First-principles data

amorphous InGaZnO4, Ga atom (bonded to 5 O; to 4 O without the defect; 2.42 Å from the defect) at interstitial H (charge -1; as a hydroxyl; nearest metals Ga at 2.2 Å, Zn at 2.4 Å, Ga at 2.4 Å, In at 2.9 Å and Ga at 3.0 Å)
functional: r²SCAN
remark: not checked against measurements; a learned potential made the glass; metals trap two of the electrons, and in HSE06 such forms are almost never as stable as charge +1; includes a lasting rearrangement of the glass; without the cell's charged background, about 0.2 eV higher per unit of positive charge; with the core hole its sign may differ
initial-state Ga 1s binding-energy shift (relative to its element's mean in the defect-free film): -0.18 eV
initial-state Ga 1s binding-energy shift (relative to the same atom without the defect): 0.05 eV